First-principles data

r2SCAN+rVV10 run on wurtzite AlN with As on 2.08% of the anion sites, stress-free, Al48N47As cell finished: volume/cation = 21.11 Å3, axial ratio c/a = 1.602, average internal parameter u = 0.3817
r2SCAN+rVV10 run on gallium-doped Hf0.75Zr0.25O2 in the polar Pca2_1 phase, Ga on 12.5% of cation sites with compensating V_O on 3.12% of O sites, zero external stress, single Hf21Zr7Ga4O62 SQS cell, lowest-lying free (unconstrained) switching path found, 32-f.u. cell finished: transition-state volume per cation = 33.23 Å3, calculated E_gap (at the transition state) = 3.50 eV
r2SCAN+rVV10 run on Hf0.5Zr0.5O2:(Ge,Ce) in the polar Pca2₁ phase, on 6.25% and 6.25% of cation sites respectively, cell and ions relaxed to zero stress, single Hf14Zr14Ge2Ce2O64 SQS cell finished: volume/cation = 33.91 Å3, average anion off-centering along the polar direction, relative to the fluorite sites = 0.234 angstrom
r2SCAN+rVV10 run on HfO2 with the monoclinic P21/c structure, Ba acceptors on 6.25% of the cation sublattice, O-site vacancies (3.12%) providing charge compensation, film constrained in plane to the (111) net of the polar phase, biaxially strained by -2%, own lowest-energy orientation, alloy modeled by one Hf30Ba2O62 SQS (remark: the monoclinic phase is strongly distorted) finished: volume/cation = 34.58 Å3, in-plane film stress, averaged over the two in-plane directions (tensile > 0) = -3.8 GPa
r2SCAN+rVV10 run on ZrO2:(Ba,W) in the polar Pca2₁ phase, on 3.12% and 3.12% of cation sites respectively, zero stress, single Zr30BaWO64 SQS, homogeneous polarization switching via the tetragonal phase finished: transition-state volume per cation = 34.65 Å3, calculated E_gap (at the transition state) = 3.13 eV
r2SCAN+rVV10 run on Pca2₁ Hf0.5Zr0.5O2 with 12.5% Ce on the cation sites, uniform cation-plane-crossing switching path through Pbcm (oxygen crosses), (001) film, ε_biax = 0%, one quasirandom Hf14Zr14Ce4O64 cell finished: transition-state volume per cation = 33.71 Å3, calculated E_gap (at the transition state) = 2.24 eV
r2SCAN+rVV10 run on polar orthorhombic (Pca21) Hf0.75Zr0.25O2 with Al on 6.25% of the cation sites and compensating vacancies on 1.56% of the O sites, stress-free, one quasi-random Hf23Zr7Al2O63 cell, lowest unconstrained path found for polarization reversal in 32 formula units finished: transition-state volume per cation = 33.13 Å3, calculated E_gap (at the transition state) = 4.15 eV
r2SCAN+rVV10 run on wurtzite GaN with Li on 4.17% of the cation sites and Ta on 4.17% of the cation sites, stress-free, one quasi-random Ga44Li2Ta2N48 cell, uniform polarization reversal through the layered hexagonal structure finished: transition-state volume per cation = 22.32 Å3, c/a ratio at the saddle point = 1.419, calculated E_gap (at the transition state) = 1.74 eV
r2SCAN+rVV10 run on Pca2₁ Hf0.5Zr0.5O2 with 3.12% Sc on cation sites and 1.56% H on anion sites, fully relaxed, one Zr16Hf15ScO63H SQS, uniform shift-across (SA) switching path through Pbcm, O passing through the cation planes finished: transition-state volume per cation = 32.67 Å3, calculated E_gap (at the transition state) = 4.70 eV
r2SCAN+rVV10 run on Mg and Mo co-doped wurtzite GaN (25% and 8.33% of cation sites, respectively), zero external stress, single Ga32Mg12Mo4N48 SQS cell, lowest-lying free (unconstrained) switching path found, 48-f.u. cell finished: transition-state volume per cation = 24.34 Å3, c/a ratio at the saddle point = 1.619, calculated E_gap (at the transition state) = 0.57 eV
r2SCAN+rVV10 run on antipolar orthorhombic (Pbca) Hf0.5Zr0.5O2 with Sr on 6.25% of the cation sites and compensating vacancies on 3.12% of the O sites, clamped to the polar phase's (001) plane at -2% biaxial strain, in its own lowest orientation, one quasi-random Hf15Zr15Sr2O62 cell finished: volume/cation = 33.73 Å3, in-plane film stress, averaged over the two in-plane directions (tensile > 0) = -0.2 GPa
r2SCAN+rVV10 run on non-polar orthorhombic (Pbcn) HfO2 with Si on 3.12% of the cation sites and Sn on 3.12% of the cation sites, stress-free, one quasi-random Hf30SiSnO64 cell finished: volume/cation = 35.86 Å3
r2SCAN+rVV10 run on Pca2₁ Hf0.75Zr0.25O2 with 6.25% Ge on the cation sites, fully relaxed, one Hf23Zr7Ge2O64 SQS, uniform shift-across (SA) switching path through Pbcm, O passing through the cation planes finished: transition-state volume per cation = 32.15 Å3, calculated E_gap (at the transition state) = 4.17 eV
r2SCAN+rVV10 run on rs-ZnO with 2.08% Sn and 2.08% charge-compensating vacancies on the cation sites, cell and ions relaxed to zero stress, single Zn46SnO48 SQS cell finished: volume/cation = 19.34 Å3
r2SCAN+rVV10 run on magnesium-doped Hf0.5Zr0.5O2 in the polar Pca2_1 phase, Mg on 6.25% of cation sites with compensating V_O on 3.12% of O sites, film constrained in plane to the (001) net of the polar phase, biaxially strained by +2%, own lowest-energy orientation, alloy modeled by one Hf15Zr15Mg2O62 SQS finished: volume/cation = 34.16 Å3, in-plane film stress, averaged over the two in-plane directions (tensile > 0) = 5.8 GPa
r2SCAN+rVV10 run on polar orthorhombic (Pca21) Hf0.5Zr0.5O2 with Ba on 3.12% of the cation sites and compensating vacancies on 1.56% of the O sites, (111) film at -2% biaxial strain, one quasi-random Zr16Hf15BaO63 cell, uniform polarization reversal with the polar and spacer layers swapping roles finished: transition-state volume per cation = 33.78 Å3, calculated E_gap (at the transition state) = 4.30 eV